DFT results

harmonic transition-state theory on RPBE//rev-vdW-DF2 run on CH₃CH₂CH₃* → CH₃CHCH₃* + H* on the Al-terminated NiAl(100) surface finished: log10 of the site-normalized backward rate constant in s⁻¹ at unit coverages, 300 °C = 0.7, log10 of the reactive uptake coefficient per gas-surface collision at T = 300 °C = -13.7
harmonic transition-state theory on r2SCAN+rVV10//rev-vdW-DF2 run on reaction Hf(CH3O)(MeCp)2(CH3)* → Hf(cyclo[C(CH2)CHCHCHCH])(CH3O)(MeCp)(CH3)* + H* on Si-terminated HfSi(210) (axes b < c < a) (remark: the same calculation in rev-vdW-DF2 missed its lab check on barriers; an adsorbate's ring lies on the surface, and has nearly left its metal) finished: log10 of the site-normalized backward rate constant in s⁻¹ at unit coverages, 300 °C = 4.2
harmonic transition-state theory on RPBE//rev-vdW-DF2 run on surface reaction CF₂O_ads → CFO_ads + F_ads on single-crystal Rh(100) finished: log10 of the site-normalized backward rate constant in s⁻¹ at unit coverages, 300 °C = 3.8, log10 of the reactive uptake coefficient per gas-surface collision at T = 300 °C = -6.9
harmonic transition-state theory on RPBE//rev-vdW-DF2 run on reaction Ir(C2H4)(Cp)* → Ir(C2H4)* + (Cp)* on Ir(100) finished: log10 of the site-normalized backward rate constant in s⁻¹ at unit coverages, 300 °C = -0.8
harmonic transition-state theory on r2SCAN+rVV10//rev-vdW-DF2 run on reaction Al(CH3CH(CH2)CH3)2(Cp)* → Al(CH3CH(CH2)CH3)(Cp)* + CH3CH(CH2)CH3* on Al/Cu-terminated η2-CuAl(001) (axes b < c < a) (remark: the same calculation in rev-vdW-DF2 missed its lab check on barriers) finished: log10 of the site-normalized backward rate constant in s⁻¹ at unit coverages, 300 °C = 9.2, log10 of the reactive uptake coefficient per gas-surface collision at T = 300 °C = 0.0
harmonic transition-state theory on RPBE//rev-vdW-DF2 run on TMEDA* → CH₃N(CH₂)CH₂CH₂N(CH₃)CH₃* + H* on CoSi₂(110) with Co/Si termination, tmeda: tetramethylethylenediamine finished: log10 of the site-normalized backward rate constant in s⁻¹ at unit coverages, 300 °C = 8.6, log10 of the reactive uptake coefficient per gas-surface collision at T = 300 °C = -14.5
harmonic transition-state theory on RPBE//rev-vdW-DF2 run on the reaction Hf(Cp)* + H* → Hf* + CpH* on Hf/N-terminated HfN(100) (remark: only an estimate, as no saddle converged) finished: log10 of the site-normalized backward rate constant in s⁻¹ at unit coverages, 300 °C = 9.4
harmonic transition-state theory on rev-vdW-DF2 run on the reaction H2O* + O* → 2 OH* on Al/Rh-terminated RhAl(110) precovered with 6.9 Al(CH3) per nm², 1.01 nm² cell (remark: this method missed its lab check on clean surfaces' barriers; the surface itself rearranges; the layer rearranges into a higher form than its reference, and a lower one may exist; an adsorbed state may be short-lived) finished: log10 of the site-normalized backward rate constant in s⁻¹ at unit coverages, 300 °C = 2.2
harmonic transition-state theory on RPBE//rev-vdW-DF2 run on SiH₃CH₃* → CH₃* + SiH₃* step on Si-terminated tetragonal-phase MoSi₂(112) at an Mo pre-coverage of 19.4 nm⁻², cell cross-section 1.24 nm^2 (remark: the surface itself rearranges; the layer rearranges into a lower form than its reference; an adsorbed state may be short-lived) finished: log10 of the site-normalized backward rate constant in s⁻¹ at unit coverages, 300 °C = -2.1
harmonic transition-state theory on rev-vdW-DF2 run on the reaction SiH2Cl2* → SiH2Cl* + Cl* on Co/Si-terminated CoSi(100) precovered with 0.6 iPr-dad per nm², 1.56 nm² cell, iPr-dad: 1,4-diisopropyl-1,4-diazabutadiene (remark: this method missed its lab check on clean surfaces' barriers; the barrier may be far too high, as the path may not begin at the reactant's lowest pose) finished: log10 of the site-normalized backward rate constant in s⁻¹ at unit coverages, 300 °C = 6.0, common logarithm of the reaction probability per surface collision from the gas phase at 300 °C, layer blocking not included = 0.0
harmonic transition-state theory on optB88-vdW//rev-vdW-DF2 run on reaction SiH3CH3* → CH3* + SiH3* on Ru/Si-terminated CsCl-type RuSi(110) precovered with 6.2 CO per nm², cell cross-section 0.97 nm^2 (remark: the same calculation in rev-vdW-DF2 missed its lab check on clean surfaces' barriers; the surface itself rearranges) finished: log10 of the site-normalized backward rate constant in s⁻¹ at unit coverages, 300 °C = -1.1, common logarithm of the reaction probability per surface collision from the gas phase at 300 °C, layer blocking not included = -9.8
harmonic transition-state theory on r2SCAN+rVV10//rev-vdW-DF2 run on reaction Al(CH3CH(CH2)CH3)2(hfac)* → Al(CH3CH(CH2)CH3)(hfac)* + CH3CH(CH2)CH3* on Al/Cu-terminated θ-CuAl2(101), hfac: hexafluoroacetylacetonate (remark: the same calculation in rev-vdW-DF2 missed its lab check on barriers; the barrier may be far too high, as the top wasn't joined to the reactant; no saddle, as the path falls straight to the products; further bonds break past the saddle) finished: log10 of the site-normalized backward rate constant in s⁻¹ at unit coverages, 300 °C = 4.0, log10 of the reactive uptake coefficient per gas-surface collision at T = 300 °C = 0.0
harmonic transition-state theory on RPBE//rev-vdW-DF2 run on reaction MoH2Cp2* + H* → MoH2(Cp)* + CpH* on Mo(111) (remark: the saddle is only one stage's, and another may be higher; the barrier may be far too high, as the path may not begin at the reactant's lowest pose; DFT didn't follow the whole path) finished: log10 of the site-normalized backward rate constant in s⁻¹ at unit coverages, 300 °C = -4.2
harmonic transition-state theory on rev-vdW-DF2 run on transfer of one chlorine atom from CoCl₂* to the surface, leaving CoCl*, on Al/Co-terminated CoAl(110) at an initial coverage of 14.3 Al* per nm², cell cross-section 0.91 nm^2 (remark: this method missed its lab check on clean surfaces' barriers; the surface itself rearranges; an adsorbed state may be short-lived) finished: log10 of the site-normalized backward rate constant in s⁻¹ at unit coverages, 300 °C = 9.6
harmonic transition-state theory on optB88-vdW//rev-vdW-DF2 run on HCOOH* + F* → HCOO* + HF* on Pt(111) (remark: the same calculation in rev-vdW-DF2 missed its lab check on barriers) finished: log10 of the site-normalized backward rate constant in s⁻¹ at unit coverages, 300 °C = 6.5
harmonic transition-state theory on rev-vdW-DF2 run on reaction Ni(iPr-amd)2* → Ni(iPr-amd)* + iPr-amd* on Ni/Si-terminated NiSi(010) (axes b < a < c), iPr-amd: N,N'-diisopropylacetamidinate (remark: this method missed its lab check on barriers) finished: log10 of the site-normalized backward rate constant in s⁻¹ at unit coverages, 300 °C = -15.3, log10 of the reactive uptake coefficient per gas-surface collision at T = 300 °C = 0.0
harmonic transition-state theory on RPBE//rev-vdW-DF2 run on SiH₃Cl* → SiH₂Cl* + H* on Si-terminated C54-TiSi₂(111) with preadsorbed N(CH₃)₂ at 3.7 nm⁻², cell cross-section 1.36 nm^2 (remark: the layer rearranges into a higher form than its reference, and a lower one may exist; no saddle, as the path falls straight to the products) finished: log10 of the site-normalized backward rate constant in s⁻¹ at unit coverages, 300 °C = 6.4
harmonic transition-state theory on RPBE//rev-vdW-DF2 run on COH* → OH* + C* on Si/Ti-terminated Ti₅Si₃(0001) (remark: the program warned about an electronic state; an adsorbed atom has sunk below the surface) finished: log10 of the site-normalized backward rate constant in s⁻¹ at unit coverages, 300 °C = -27.5
harmonic transition-state theory on rev-vdW-DF2 run on reaction Ru(cymene)(chd)* + O* → Ru(cyclo[CH2CHCHCHCHCH])(cymene)* + OH* on Ru(0001), chd: 1,3-cyclohexadiene, cymene: p-cymene (remark: this method missed its lab check on barriers; an adsorbate's ring lies on the surface, and has nearly left its metal) finished: log10 of the site-normalized backward rate constant in s⁻¹ at unit coverages, 300 °C = -19.9
harmonic transition-state theory on optB88-vdW//rev-vdW-DF2 run on SiH₃* → SiH₂* + H* on Si-terminated IrSi(011) (b < a < c) with 15.3 Si nm⁻² preadsorbed, cell cross-section 1.57 nm^2 (remark: the same calculation in rev-vdW-DF2 missed its lab check on clean surfaces' barriers; the surface itself rearranges; the layer is metastable) finished: log10 of the site-normalized backward rate constant in s⁻¹ at unit coverages, 300 °C = -0.6
harmonic transition-state theory on r2SCAN+rVV10//rev-vdW-DF2 run on SiH₄* → SiH₃* + H* on Nb-precovered, Si-terminated NbSi₂(101̄2) (16.9 Nb/nm²), cell cross-section 1.53 nm^2 (remark: the same calculation in rev-vdW-DF2 missed its lab check on clean surfaces' barriers; the surface itself rearranges; the layer rearranges into a lower form than its reference; an adsorbed state may be short-lived; counts from the reactant's rearranged layer; the layer is metastable) finished: log10 of the site-normalized backward rate constant in s⁻¹ at unit coverages, 300 °C = 5.1
harmonic transition-state theory on RPBE//rev-vdW-DF2 run on reaction of Ru(CH₃CH(CH₂)CH₃)Cl(CO)₃* with H* to form RuCl(CO)₃* and CH₃CH(CH₃)CH₃* on Al/Ru-terminated RuAl(110) (remark: a much lower path may exist) finished: log10 of the site-normalized backward rate constant in s⁻¹ at unit coverages, 300 °C = -2.5
harmonic transition-state theory on rev-vdW-DF2 run on SiH₃CH₃* → SiH₂CH₃* + H* step on Si-terminated TaSi₂(101̄2) at a CH₃ precoverage of 7.9 nm⁻², cell cross-section 1.53 nm^2 (remark: this method missed its lab check on clean surfaces' barriers; the surface itself rearranges; the layer rearranges into a higher form than its reference, and a lower one may exist; an adsorbed state may be short-lived; the layer has a lower arrangement that the search missed; counts from the reactant's rearranged layer; the top may be too high, as its layer is in a higher form than the reactant's; only an estimate, as no saddle converged) finished: log10 of the site-normalized backward rate constant in s⁻¹ at unit coverages, 300 °C = 6.5
harmonic transition-state theory on RPBE//rev-vdW-DF2 run on reaction W((CH3)3CN)* → W(CH3C(CH2)(CH3)N)* + H* on W(110) (remark: the barrier may be too low, as DFT didn't follow the whole path) finished: log10 of the site-normalized backward rate constant in s⁻¹ at unit coverages, 300 °C = 4.6